formula & system & theory & remark & result \\
\hline
interstitial O near the interface of amorphous Al2O3 on amorphous In3GaZn2O8 & 6.2 Å into the amorphous In3GaZn2O8 from interface 2, bonded to 1 In + 2 O at charge +2, bonded to 2 In + 1 Zn at charge -2 & TASK & one site in one model; one charge is only metastable; the glass itself may hold the carrier; not converged with the cell's size; the same calculation in HSE06 missed its lab check & thermodynamic charge-state transition energy (+2/+1) measured from the valence band top of amorphous In$_3$GaZn$_2$O$_8$ -0.25 eV; thermodynamic charge-state transition energy (+2/0) measured from the valence band top of amorphous In$_3$GaZn$_2$O$_8$ -0.11 eV \\
Cu_In defect near the interface between amorphous HfO$_2$ and the amorphous In$_3$GaZn$_2$O$_8$ beneath it & 0.6 Å into the amorphous In3GaZn2O8 from interface 2, at a site bonded to 6 O & HSE06 hybrid DFT & one site in one model; one charge is only metastable & thermodynamic charge-state transition energy (-1/-2) measured from the valence band top of amorphous In$_3$GaZn$_2$O$_8$ 3.52 eV; depth of the (-1/-2) defect level below the conduction band edge of amorphous In$_3$GaZn$_2$O$_8$ -1.26 eV; thermodynamic charge-state transition energy (-1/-2) measured from the valence band top of amorphous HfO$_2$ 3.51 eV; depth of the (-1/-2) defect level below the conduction band edge of amorphous HfO$_2$ 2.04 eV \\